- GdGaxSc1−xO3 (x = 0.625) [Pnma], random mixed crystal: r²SCAN mean magnitude of ms(Gd) inside atomic spheres 6.86 μ_B
- AlxMo1−xN (x = 0.75) [P63mc], random mixed crystal: r²SCAN mean magnitude of ms(Mo) inside atomic spheres 0.21 μ_B
- LaVxSc1−xO3 (x = 0.75) [P21/c], random mixed crystal: r2SCAN+U mean magnitude of ms(V) inside atomic spheres 1.49 μ_B
- NbNixCr1−xP (x = 0.25) [Pnma], random mixed crystal: r²SCAN mean magnitude of ms(Nb) inside atomic spheres 0.10 μ_B, mean magnitude of ms(Cr) inside atomic spheres 1.57 μ_B, mean magnitude of ms(Ni) inside atomic spheres 0.09 μ_B
- GdTi0.75Cr0.25O3 [Pnma], random alloy: r2SCAN+U mean magnitude of ms(Gd) inside atomic spheres 6.83 μ_B, mean magnitude of ms(Ti) inside atomic spheres 0.66 μ_B, mean magnitude of ms(Cr) inside atomic spheres 2.44 μ_B
- Ni0.667Mn2.333V2O8 [Cmce], random mixed crystal: r2SCAN+U mean magnitude of ms(Mn) inside atomic spheres 4.12 μ_B, mean magnitude of ms(Ni) inside atomic spheres 1.69 μ_B